First-principles data

[HSE] HfO2 (Pca2_1, #29), Al_Hf-Si_Hf associate, charge 0, spin 1/2, about C1 symmetry, nucleus: O with 1 Al at 1.95 Å and 2 Hf at 2.25 to 2.41 Å, with the most spin (remark: a lower, rearranged state exists; the electron may be partly the host's own): isotropic ¹⁷O hyperfine coupling a = -50.9 MHz, axial ¹⁷O hyperfine coupling b (A∥ = a + 2b) = -118 MHz, quadrupole coupling eQVzz/h of ¹⁷O = -12.0 MHz, field-gradient asymmetry η = 0.17, net spin on the atom (in its Voronoi cell) = 0.766 electrons, net s spin on the atom (in its PAW sphere) = 0.012 electrons
[DD-PBE0 on HSE06 geometries] monoclinic ZrO2, Ge_Zr-Ta_Zr associate, charge 0, spin 1/2, about C1 symmetry, nucleus: O with 1 Ta at 2.07 Å and 2 Zr at 2.12 to 2.20 Å, 2.61 Å from the atom with the most spin (remark: this charge is never the stable one): isotropic ¹⁷O hyperfine coupling a = -48.6 MHz, axial ¹⁷O hyperfine coupling b (A∥ = a + 2b) = -7.44 MHz, quadrupole coupling eQVzz/h of ¹⁷O = -1.36 MHz, net spin on the atom (in its Voronoi cell) = 0.061 electrons
[DD-PBE0 on HSE06 geometries] HfZrO4 (Pc, #7), F_O-Sr_Hf associate, polar orthorhombic phase, Hf and Zr in alternate (001) planes, charge 0, spin 1/2, on the O site with 2 Hf and 1 Zr at a mean 2.11 Å, about C1 symmetry, nucleus: O with 1 Hf at 2.01 Å, 1 Zr at 2.14 Å, 1 O at 2.26 Å and 1 Sr at 2.52 Å, 2.26 Å from the atom with the most spin (remark: this charge is never the stable one; the defect's images may have set the spin's place): isotropic ¹⁷O hyperfine coupling a = -45.6 MHz, axial ¹⁷O hyperfine coupling b (A∥ = a + 2b) = -72.2 MHz, quadrupole coupling eQVzz/h of ¹⁷O = -7.34 MHz, net spin on the atom (in its Voronoi cell) = 0.455 electrons
[DD-PBE0 on HSE06 geometries] alpha-Al2O3 (R-3c), Ge on Al's site next to Zr on Al's site, charge +1, spin 1/2, about C3 symmetry, nucleus: O with 4 Al at 1.86 to 1.98 Å, 4.89 Å from the atom with the most spin, mean of 3 alike (remark: this charge is never the stable one): isotropic ¹⁷O hyperfine coupling a = -3.31 MHz, axial ¹⁷O hyperfine coupling b (A∥ = a + 2b) = -0.83 MHz, quadrupole coupling eQVzz/h of ¹⁷O = 2.91 MHz, net spin on the atom (in its Voronoi cell) = 0.004 electrons
[PBEsol on HSE06 geometries] HfSiO4 (I41/amd), vanadium (V, which isn't a vacancy) on Hf's site, charge -1, spin 1, about Cs symmetry, nucleus: O with 1 Si at 1.59 Å and 1 Hf at 2.00 Å, 2.7 Å from the atom with the most spin: isotropic ¹⁷O hyperfine coupling a = -8.23 MHz, axial ¹⁷O hyperfine coupling b (A∥ = a + 2b) = -1.93 MHz, quadrupole coupling eQVzz/h of ¹⁷O = -3.18 MHz, net spin on the atom (in its Voronoi cell) = 0.026 electrons
[HSE] low quartz (SiO2), Sn_Si-Li_i associate, charge 0, spin 1/2, about C1 symmetry, nucleus: O with 1 Si at 1.59 Å and 1 Sn at 1.96 Å, 1.96 Å from the atom with the most spin: isotropic ¹⁷O hyperfine coupling a = -74.8 MHz, axial ¹⁷O hyperfine coupling b (A∥ = a + 2b) = -17.0 MHz, quadrupole coupling eQVzz/h of ¹⁷O = -4.36 MHz, field-gradient asymmetry η = 0.79, net spin on the atom (in its Voronoi cell) = 0.102 electrons, net s spin on the atom (in its PAW sphere) = 0.009 electrons
[r²SCAN on HSE06 geometries] MgO (Fm-3m), F on O's site next to a vacancy of Mg, charge +1, spin 1, about Cs symmetry, nucleus: O with 6 Mg at 2.08 to 2.14 Å, 5.11 Å from the atom with the most spin, mean of 2 alike (remark: HSE06, which gave the structure, may spread the hole too far; in a test radical the isotropic part was over 25% off the all-electron value): isotropic ¹⁷O hyperfine coupling a = -1.85 MHz, axial ¹⁷O hyperfine coupling b (A∥ = a + 2b) = -2.86 MHz
[PBEsol on HSE06 geometries] beta-Ga2O3 (C2/m, #12), Fe_Ga-Ge_Ga associate, charge 0, spin 2, on the Ga site with 4 O at a mean 1.84 Å and the Ga site with 6 O at a mean 2.00 Å, about C1 symmetry, nucleus: O with 3 Ga at 1.84 to 2.02 Å and 1 Fe at 2.19 Å, 2.19 Å from the atom with the most spin: isotropic ¹⁷O hyperfine coupling a = -9.73 MHz, axial ¹⁷O hyperfine coupling b (A∥ = a + 2b) = -2.40 MHz, net spin on the atom (in its Voronoi cell) = 0.053 electrons